DFT results

DFT-PBEsol gives the (100) surface of Nb2Au in P4/nmm (6.7 Å film) an electron work function of 3.89 eV.
r2SCAN+D3(BJ)+SOC gives a (100)-oriented MoV surface in P4/nmm (12.2 Å film) an electron work function of 3.92 eV.
DFT (r2SCAN) predicts that a (100)-oriented AlAg2 surface in C2/m (4.9 Å film) has an electron work function of 4.38 eV.
DFT (r2SCAN) predicts that a (001)-oriented film of Cu5Ag4 (about 12 Å thick ({531} on the underlying cubic axes), with Rh for the outermost Ag) has an electron work function of 4.47 eV.
DFT-PBEsol predicts that a (11-20)-oriented Au6MgBa2Si surface in R-3m (10.1 Å film) has an electron work function of 4.04 eV.
vdW-DF3-opt1 predicts that a (010)-oriented film of WSi2C3 (about 14 Å thick (on the ordered crystal's own axes)) has an electron work function of 5.39 eV.
TM gives a (100)-oriented TiHf2N3 surface in P21/m (10.8 Å film) an electron work function of 3.98 eV.
hybrid DFT (HSE06) predicts that the (110) surface of HfCoNiIn in F-43m (8.7 Å film) (remark: doubtful) has an electron work function of 4.39 eV.
r2SCAN+SOC predicts that the (010) surface of HfAu5 in Cmmm (6.0 Å film) has an electron work function of 4.97 eV.
DFT (r2SCAN) predicts that a (11-20)-oriented Pt2RhRu3 surface in P3m1 (6.8 Å film) has an electron work function of 4.75 eV.
DFT-PBEsol gives a (110)-oriented ZnFeTi4 surface in P4/mmm (10.4 Å film) an electron work function of 4.17 eV.
DFT-PBEsol predicts that a (100)-oriented Ga3Pd surface in Cmcm (8.5 Å film) has an electron work function of 4.10 eV.